Calculated properties

CsPaS3 (Pm-3m, cubic), element: Cs; PBEsol, harmonic; single-axis r.m.s. vibration amplitude of cesium at 298 K calculated with the PBEsol functional 0.137 angstrom
CsP3Zn4 (P4/mmm, tetragonal), element: Cs; PBEsol, harmonic; single-axis r.m.s. vibration amplitude of cesium at 298 K calculated with the PBEsol functional 0.141 angstrom